Relaxed structures from a DFT study of a free-standing 1.09 nm thick (112) film of NbP (I41md); 10 atomic layers, unlike faces with the top one Nb-terminated, with 3.4 O atoms/nm² adsorbed in an ordered layer on the top face

They can include metastable forms, forms that only their symmetry keeps from distorting, and reference structures, such as a clean host or a free molecule. Many lattices were held, and may come from another functional.

A film (10 Nb, 1 O and 10 P atoms), relaxed in PBEsol:
21
Lattice="4.7377 0 0 0 6.2069 0 0 0 24.1" pbc="T T F"
P 2.438 2.703 7.433
P 1.143 5.811 7.437
Nb 3.548 0.495 7.918
Nb 0.036 3.597 7.916
P 0.001 1.824 9.642
P 3.59 4.925 9.639
Nb 2.384 2.707 9.977
Nb 1.207 5.808 9.982
P 2.404 0.913 11.799
P 1.205 4.016 11.811
Nb 0.023 1.794 12.174
Nb 3.582 4.896 12.165
P 0.046 0.003 13.956
P 3.571 3.123 13.964
Nb 2.401 0.902 14.324
Nb 1.202 3.958 14.353
P 2.408 5.338 16.044
P 1.337 2.164 16.296
Nb 3.75 3.261 16.484
Nb 0.065 6.059 16.459
O 4.627 4.504 17.701

A film (10 Nb, 1 O and 10 P atoms), relaxed in PBEsol:
21
Lattice="4.7377 0 0 0 6.2069 0 0 0 24.1" pbc="T T F"
P 2.429 2.733 7.505
P 1.14 5.837 7.502
Nb 3.544 0.527 7.979
Nb 0.028 3.628 7.983
P 4.723 1.856 9.705
P 3.578 4.96 9.698
Nb 1.198 5.846 10.045
Nb 2.371 2.742 10.051
P 2.374 0.951 11.886
P 1.176 4.059 11.875
Nb 0.002 1.829 12.228
Nb 3.555 4.942 12.219
P 0.007 0.057 13.981
P 3.512 3.157 14.001
Nb 1.159 4.018 14.426
Nb 2.386 0.917 14.453
P 2.398 5.305 16.218
P 1.147 2.252 16.3
Nb 3.534 3.124 16.407
Nb 0.035 6.166 16.641
O 4.625 5.965 18.383

A film (10 Nb, 1 O and 10 P atoms), relaxed in PBEsol:
21
Lattice="4.7377 0 0 0 6.2069 0 0 0 24.1" pbc="T T F"
P 2.404 2.774 7.486
P 1.12 5.873 7.485
Nb 3.52 0.569 7.958
Nb 0.002 3.671 7.963
P 4.702 1.893 9.679
P 3.553 4.999 9.682
Nb 2.344 2.782 10.03
Nb 1.174 5.886 10.029
P 2.355 0.999 11.87
P 1.159 4.098 11.871
Nb 4.72 1.879 12.2
Nb 3.532 4.984 12.199
P 4.736 0.094 13.973
P 3.528 3.202 13.974
Nb 2.349 0.988 14.43
Nb 1.173 4.074 14.429
P 2.375 5.4 16.267
Nb 4.713 0.005 16.355
P 1.024 2.235 16.385
Nb 3.447 3.115 16.415
O 2.043 2.557 17.682

A film (10 Nb, 1 O and 10 P atoms), relaxed in r2SCAN:
21
Lattice="4.7377 0 0 0 6.2069 0 0 0 24.1" pbc="T T F"
P 2.555 2.731 7.447
P 1.225 5.832 7.446
Nb 3.643 0.523 7.95
Nb 0.134 3.628 7.949
P 0.09 1.854 9.69
P 3.689 4.959 9.694
Nb 2.476 2.743 10.025
Nb 1.304 5.85 10.023
P 2.48 0.957 11.885
P 1.298 4.058 11.876
Nb 0.104 1.84 12.241
Nb 3.678 4.949 12.251
P 0.122 0.075 14.067
P 3.662 3.166 14.059
Nb 1.309 4.07 14.423
Nb 2.491 0.917 14.454
P 1.307 2.306 16.158
P 2.362 5.333 16.436
Nb 4.686 0.229 16.615
Nb 3.645 3.027 16.588
O 3.843 1.48 17.854
